Computed values

When rhombohedral Pb₃CdTe₄ (R3̄m) is calculated with PBEsol (remark: doubtful: the gap is so narrow that the bands may be inverted), the directionally averaged hole effective mass (harmonic mean) is 0.235 m0. When Cd3ZnSe4 (Pm) is calculated with r2SCAN, the directionally averaged hole effective mass (harmonic mean) is 0.296 m0. We ran r2SCAN on Cs2Sn2Cl3Br3 (Pmm2) and found that its directionally averaged hole effective mass (harmonic mean) is 0.131 m0. We ran RPBE on hexagonal Sc₂GaAlO₆ (P6̄m2) (under 8 GPa pressure) and found that its directionally averaged hole effective mass (harmonic mean) is 1.109 m0. When AuAsF4 (Cmmm) is calculated with r2SCAN+D3(BJ) (remark: doubtful), the directionally averaged hole effective mass (harmonic mean) is 0.892 m0. We ran PBEsol+D3(BJ) on monoclinic Zn₂GaAl₃O₈ (Cm) (remark: doubtful) and found that its directionally averaged hole effective mass (harmonic mean) is 1.541 m0. When hexagonal strontium hafnium oxide (SrHfO₃) (P6₃/mmc) is calculated with RPBE, the directionally averaged hole effective mass (harmonic mean) is 1.614 m0. We ran LDA+U on orthorhombic Ba₂ZrTiO₆ (Amm2) (remark: doubtful) and found that its directionally averaged hole effective mass (harmonic mean) is 1.329 m0. When orthorhombic Sn₃SiO₈ (Cmmm) (under 10 GPa pressure) is calculated with AM05, the directionally averaged hole effective mass (harmonic mean) is 1.471 m0. We ran SCAN on monoclinic hafnium zirconate (HfZrO₄) (Pc) (biaxially strained by -0.8% in the (001) plane) and found that its directionally averaged hole effective mass (harmonic mean) is 1.919 m0. We ran MS2 on trigonal Cu₂InGaO₄ (P3̄m1) (remark: doubtful: the gap is so narrow that the bands may be inverted) and found that its directionally averaged hole effective mass (harmonic mean) is 3.135 m0. When orthorhombic BaSrF₂Cl₂ (Imma) is calculated with r2SCAN, the directionally averaged hole effective mass (harmonic mean) is 1.684 m0. We ran LDA on Mg4CdZnO6 (P2/m) and found that its directionally averaged hole effective mass (harmonic mean) is 1.038 m0. When InAlN2 (P3m1) (on the lattice of GaAlN2) is calculated with optB86b-vdW, the directionally averaged hole effective mass (harmonic mean) is 0.606 m0. We ran PBE+D3 on In3Ga4AlAs8 (Pm) (on the lattice of In3Ga4AlP8) and found that its directionally averaged hole effective mass (harmonic mean) is 0.102 m0. We ran r2SCAN on orthorhombic HfZrGe₂O₈ (C222) (remark: doubtful) and found that its directionally averaged hole effective mass (harmonic mean) is 4.393 m0. When hexagonal BiTaC₂ (P6₃mc) is calculated with PBE+D3(BJ), the directionally averaged hole effective mass (harmonic mean) is 0.392 m0. When rhombohedral Ge₇Si₃ (R3m) is calculated with PBE, the directionally averaged hole effective mass (harmonic mean) is 0.069 m0, the isotropic shear modulus μ (Hill approximation) is 51.44 GPa, the Young's modulus (Voigt–Reuss–Hill average) is 123.6 GPa, the second-order elastic constant C11 is 144.5 GPa and the second-order elastic constant C12 is 35.26 GPa. When trigonal LuCuNCl (P3m1) is calculated with PBE, the directionally averaged hole effective mass (harmonic mean) is 1.963 m0. We ran PBE on MgCdSn2O6 (R3) (+3% uniaxial strain along [0001]) and found that its directionally averaged hole effective mass (harmonic mean) is 2.227 m0. When monoclinic GeSi₂N₄ (Cc) (biaxially strained by -2% in the (001) plane) is calculated with PBE (remark: doubtful), the directionally averaged hole effective mass (harmonic mean) is 1.329 m0. We ran r2SCAN on orthorhombic Pb₃F₅Br (Cmc2₁) (under 4.5 GPa pressure) and found that its directionally averaged hole effective mass (harmonic mean) is 3.464 m0. When tetragonal YSc₂InN₄ (I4/mmm) is calculated with revPBE (remark: doubtful), the directionally averaged hole effective mass (harmonic mean) is 0.426 m0. We ran PBEsol on an ultrathin sheet of MgP₂SnS₆ and found that its directionally averaged hole effective mass (harmonic mean) is 0.788 m0. When WMo3S6Se2 (Cm) (+1.5% biaxial strain in the (100) plane) is calculated with GFN1-xTB (tight binding) (remark: doubtful: it relaxed to a cell whose proportions differ from the given one's by over 8%), the directionally averaged hole effective mass (harmonic mean) is 0.855 m0, the energy relative to the unstrained structure is 4.756 meV atom⁻¹ and the average in-plane stress (σxx + σyy)/2 (tensile > 0) is 2.723 GPa. We ran LDA on AlN (P63/mmc) (at 1.5 GPa) and found that its directionally averaged hole effective mass (harmonic mean) is 1.661 m0. When BiIn2GaO6 (R3) is calculated with PBE, the directionally averaged hole effective mass (harmonic mean) is 2.720 m0. We ran LDA on α-PbO2-type titanium(IV) oxide (uniaxial [001] strain of -1%) and found that its directionally averaged hole effective mass (harmonic mean) is 1.494 m0, its energy relative to the unstrained structure is 0.912 meV atom⁻¹ and its uniaxial tensile stress (negative in compression) is -2.713 GPa. Experiment gives unstrained TiO2 (anatase, I41/amd) a hole mass of 0.8 m_e (298 K). We ran LDA on defect chalcopyrite mercury selenogallate (uniaxial [001] strain of +1.5%) and found that its directionally averaged hole effective mass (harmonic mean) is 0.199 m0. We ran PBEsol on orthorhombic BaSr₂Sb₂ (Cmc2₁) (remark: doubtful: the gap is so narrow that the bands may be inverted) and found that its directionally averaged hole effective mass (harmonic mean) is 0.258 m0. When cubic barium metatitanate (BaTiO₃) (Pm3̄m) (same cell size and shape as BaZrO₃) is calculated with PBEsol (remark: doubtful), the directionally averaged hole effective mass (harmonic mean) is 1.236 m0. When cubic SrMgFeH₆ (F4̄3m) is calculated with WC (remark: doubtful), the directionally averaged hole effective mass (harmonic mean) is 7.464 m0.